DFT results

When the (010) surface of Hf2TiC3 (Cmmm) (20.3 Å film) is calculated with PBEsol, the average nearest-neighbor distance is 2.213 Å, the distance between the top and bottom atomic planes of the slab is 18.11 Å and the min. internuclear distance is 2.094 Å.
We ran LDA on the (11-20) face of KScO2 (R-3m) (7.9 Å thick film) and found that its average nearest-neighbor distance is 2.166 Å, its distance between the top and bottom atomic planes of the slab is 6.989 Å and its min. internuclear distance is 1.960 Å.
We ran r²SCAN+D3(BJ) on a freestanding sheet of Hf2Sn2S3Se5 (Cm) (2 monolayers) and found that its average nearest-neighbor distance is 2.608 Å, its separation of the outermost nuclei along the surface normal is 9.529 Å and its mean spacing of neighbouring layers is 6.177 Å.
When the (110) face of ordered Sc0.6Al0.4N (I4/mmm) (6.5 Å thick film) is calculated with PBEsol, the average nearest-neighbor distance is 2.061 Å, the distance between the top and bottom atomic planes of the slab is 4.400 Å and the min. internuclear distance is 1.947 Å.
We ran PBEsol on the (11-20) face of ordered InP0.5Sb0.5 (P3m1) (8.7 Å thick film) and found that its average nearest-neighbor distance is 2.594 Å, its distance between the top and bottom atomic planes of the slab is 7.648 Å and its min. internuclear distance is 2.501 Å.
We ran PBEsol on the (11-20) face of CuInSe2 (P3m1) (8.1 Å thick film) and found that its average nearest-neighbor distance is 2.436 Å, its distance between the top and bottom atomic planes of the slab is 6.821 Å and its min. internuclear distance is 2.342 Å.
When the (11-20) face of delafossite PdCoO2 (R-3m) (7.2 Å thick film) is calculated with PBE, the average nearest-neighbor distance is 1.903 Å, the distance between the top and bottom atomic planes of the slab is 5.681 Å and the min. internuclear distance is 1.848 Å.
When the (100) face of In4GaP2As3 (Imm2) (8.5 Å thick film) is calculated with PBE, the average nearest-neighbor distance is 2.558 Å, the distance between the top and bottom atomic planes of the slab is 7.033 Å and the min. internuclear distance is 2.468 Å.
When the (10-10) face of wurtzite HgS (10.8 Å thick film) is calculated with r2SCAN, the average nearest-neighbor distance is 2.503 Å, the distance between the top and bottom atomic planes of the slab is 8.986 Å and the min. internuclear distance is 2.439 Å.
We ran rev-vdW-DF2 on a sheet of α-SnO (P4/nmm) (2 layers) and found that its average nearest-neighbor distance is 2.244 Å, its separation of the outermost nuclei along the surface normal is 7.259 Å and its mean spacing of neighbouring layers is 4.906 Å.
When a sheet of Hf2ZrSe6 (P-31m) (2 layers) is calculated with PBE+D3(BJ), the average nearest-neighbor distance is 2.674 Å, the separation of the outermost nuclei along the surface normal is 9.272 Å and the mean spacing of neighbouring layers is 6.091 Å.
We ran PBE on the (010) face of ordered PdGe0.5Si0.5 (Pmc2_1) (6.3 Å thick film) and found that its average nearest-neighbor distance is 2.439 Å, its distance between the top and bottom atomic planes of the slab is 5.108 Å and its min. internuclear distance is 2.360 Å.
We ran PBEsol on the (10-10) surface of Cu2InAlO4 (P-3m1) (13.3 Å film) and found that its average nearest-neighbor distance is 1.881 Å, its distance between the top and bottom atomic planes of the slab is 13.15 Å and its min. internuclear distance is 1.819 Å.
When a freestanding sheet of PbSnI6 (R3) (2 monolayers) is calculated with r²SCAN+D3(BJ), the average nearest-neighbor distance is 2.930 Å, the separation of the outermost nuclei along the surface normal is 10.18 Å and the mean spacing of neighbouring layers is 6.729 Å.
When the (100) face of CaPd2As2 (I4/mmm) (4.3 Å thick film) is calculated with PBEsol, the average nearest-neighbor distance is 2.514 Å, the distance between the top and bottom atomic planes of the slab is 2.581 Å and the min. internuclear distance is 2.434 Å.
When a freestanding sheet of 1T-TiSe2 (2 monolayers) is calculated with PBE+D3(BJ), the average nearest-neighbor distance is 2.543 Å, the separation of the outermost nuclei along the surface normal is 9.075 Å and the mean spacing of neighbouring layers is 5.938 Å.
We ran PBE on the (11-20) face of PtCu2 (P-3m1) (4.0 Å thick film) and found that its average nearest-neighbor distance is 2.528 Å, its distance between the top and bottom atomic planes of the slab is 2.656 Å and its min. internuclear distance is 2.453 Å.
We ran PBEsol on the (110) surface of Zr2CO (P4/mmm) (4.6 Å film) and found that its average nearest-neighbor distance is 2.238 Å, its distance between the top and bottom atomic planes of the slab is 2.402 Å and its min. internuclear distance is 2.202 Å.
When the (11-20) face of ilmenite CdSnO3 (8.2 Å thick film) is calculated with PBEsol, the average nearest-neighbor distance is 2.064 Å, the distance between the top and bottom atomic planes of the slab is 7.364 Å and the min. internuclear distance is 1.989 Å.
We ran PBEsol on the (11-20) face of CSi3 (P3m1) (8.4 Å thick film) and found that its average nearest-neighbor distance is 1.991 Å, its distance between the top and bottom atomic planes of the slab is 8.044 Å and its min. internuclear distance is 1.820 Å.
When the (11-20) face of HfMoN2 (P-6m2) (4.4 Å thick film) is calculated with r2SCAN, the average nearest-neighbor distance is 2.098 Å, the distance between the top and bottom atomic planes of the slab is 2.966 Å and the min. internuclear distance is 2.038 Å.
When the (11-20) face of Hf2P2S (P-3m1) (3.8 Å thick film) is calculated with PBEsol, the average nearest-neighbor distance is 2.456 Å, the distance between the top and bottom atomic planes of the slab is 3.053 Å and the min. internuclear distance is 2.383 Å.
We ran r2SCAN on the (010) face of orthorhombic KCNS (13.1 Å thick film) and found that its average nearest-neighbor distance is 1.714 Å, its distance between the top and bottom atomic planes of the slab is 12.09 Å and its min. internuclear distance is 1.174 Å.
When the (10-10) face of Fe2P-type Pt2Ge (5.9 Å thick film) is calculated with PBEsol, the average nearest-neighbor distance is 2.514 Å, the distance between the top and bottom atomic planes of the slab is 4.200 Å and the min. internuclear distance is 2.503 Å.